Simulation summary

When Cl_O in amorphous In-Ga-Zn-O (In:Ga:Zn = 1:1:2) (on the O site with neighbors Zn (1.93 Å), Zn (2.01 Å), In (2.08 Å) and Zn (2.11 Å) in the pristine host) is calculated with HSE06 (relaxed in HSE06) (remark: a learned potential made the glass; not checked against measurements; one site in one model; includes a lasting rearrangement of the glass), the reaction energy of filling the O vacancy (negative if favourable) (from ½Cl2, charge 0 when empty and +1 when filled, Fermi level at the conduction band minimum) is -1.48 eV.
We ran PBEsol ΔSCF on r²SCAN+rVV10 geometries on a Ni atom (in C3NiO3; bonded to 3 C, and to 3 Pt of the surface) of the adsorbed product of the step Ni(CO)4 → Ni(CO)3* + CO* on bare Pt(111) surface (coverage = 0.94/nm2) (remark: its lab check passed, but had no case like this; the program warned about the relaxation's electronic state; its calibration, in a metal, may not carry over; the product may have lower forms; less sure for a transition metal in a compound) and found that its core-level Ni 2p3/2 binding energy (from the Fermi level, calibrated to one measured line) is 853.27 eV.
When a free-standing (0001) film of 2 cation layers cut from wurtzite (P63mc) AlN (2×2 cell, with 3 × (OH⁻ added on the positive face and H⁺ added on the negative face) per 33 Å² cell) is calculated with r²SCAN+rVV10 (remark: not checked against measurements; it may have no barrier to the lower form; sensitive to the arrangement of H; only metastable), the vacuum level at the polarization's positive face minus that at its negative face is 2.13 eV.
We ran HSE on O_i-W_Hf in HfZrO4 (Pc, #7) (polar orthorhombic phase, Hf and Zr in alternate (001) planes, charge -2, spin 1, about C1 symmetry, nucleus: O with 1 W at 2.08 Å, 2 Zr at 2.13 to 2.30 Å and 1 Hf at 2.24 Å, 2.08 Å from the atom with the most spin) and found that its principal ¹⁷O hyperfine value (smallest in size) is -0.87 MHz, its principal ¹⁷O hyperfine value (middle in size) is -5.09 MHz, its principal ¹⁷O hyperfine value (largest in size) is 5.14 MHz and its core-polarization part of the isotropic ¹⁷O hyperfine coupling is 1.62 MHz.
When Th diffusion along the Ir(111)/Ti-terminated TiN(111) coincidence interface (16:13 coincidence cell, rotation angle 13.9°, TiN strained by 0.8% and 0.8%) is calculated with r²SCAN (remark: this method missed its lab check; an idealized interface), the migration barrier of the pair of substitutional Th and a vacancy on Ir sites (along [-101]) is 2.66 eV and the migration barrier of the pair of substitutional Th and a vacancy on Ir sites (along [1-21]) is 2.66 eV.
When an ordered monolayer of the alcohol C8H18O (R-OH → RO* + H*, R = octyl, H* on a surface anion) on bare α-Al2O3(1-102) is calculated with r²SCAN+rVV10 on rev-vdW-DF2 geometries (remark: this kind of calculation missed its lab check), the packing density with the lowest energy per molecule (out of 2.74 and 4.11) is 4.11 molecules/nm².
When the etch step CH3Cl(g) → CH3 (on 1 Ir) + Cl (on 3 Ir) (CH3Cl breaking its C-Cl bond) on pristine Ir(111) surface (1.02 nm² slab cell) is calculated with r²SCAN+rVV10, the Cl-C distance at the transition state (a bond that the reaction breaks) is 2.38 Å and the lower bound on the transition state's imaginary frequency is 550 cm-1.
When the aqueous oxidation of the Si-Si bond of Si(OSiH3)(SiH3)(OH)-SiH3 (a cluster model of silicon with oxygen) by peracetic acid (3 further explicit waters, etchant at 1 mol/L, multistep oxidation) is calculated with PBE0-D3(BJ)/SMD//B3LYP-D4 (remark: this method missed its lab check), the Gibbs energy of the intermediate relative to the separated reactants (adduct, 25 °C) is 61.7 kJ/mol and the Gibbs energy of the second transition state relative to the separated reactants (Si-O forms, Si-Si breaks and O-O breaks, 25 °C) is 71.2 kJ/mol.
We ran rev-vdW-DF2 on an ordered monolayer of the carboxylic acid C13H23F3O2 (R-COOH → RCOO* + H*, R = 12,12,12-trifluorododecyl, H* on a surface anion) on bare wurtzite ZnO(10-10) (surface density 2.39 molecules per nm², 2 in each cell) (remark: this kind of calculation missed its lab check; such tilts were far too large) and found that its mean tilt of the tails from the surface normal is 63.5 degrees.
When the La_Hf defect in hafnon (HfSiO4) (charge +1, spin 1, about C1 symmetry, nucleus: O with 1 Si at 1.66 Å and 2 Hf at 2.19 to 2.29 Å, 2.25 Å from the atom with the most spin) is calculated with DD-PBE0 on HSE06 geometries (remark: the defect's images may have set the spin's place; the sign means little, as η is near 1), the quadrupole coupling eQVzz/h of ¹⁷O is 4.20 MHz.
We ran r²SCAN-D4//ωB97X-D3(BJ) on the gas-phase ion-pair formation e⁻ + As(NH2)(OtBu)2 → As(OtBu)2⁺ + NH2⁻ + e⁻ (remark: not checked against measurements) and found that its thermochemical threshold energy at 0 K is 8.71 eV.
When randomly placed Si atoms on Co sites in Co2Si (Pnma) (12.0 per 100 lattice sites, or 18% of the Co sites, begun with parallel moments, atoms at rest, averaged over directions, two spin channels in parallel) is calculated with LDA + Kubo-Greenwood on PBEsol geometries (remark: may be somewhat high, as the method gives the perfect crystal a resistivity too; spin mixing could raise it; the host has few or slow carriers, so it may be off severalfold; any ferromagnetism of this host is weak, and may not be real; a cell changed shape, which a film might not allow), the residual resistivity is 198 μΩ cm and the residual resistivity per defect concentration is 17 μΩ cm per % of sites.